DFT results

HSE06 on r²SCAN geometries gives an O atom (bonded to 1 In, 1 Ga and 1 Zn at 1.87 to 2.11 Å) in a-InGaZnO₄ (cooling rate 270 K/ps) (sample 5, generated by quenching, no defect introduced) (remark: such values missed their lab check; a learned potential made the glass) a quadrupole coupling C_Q of ¹⁷O of 6.51 MHz.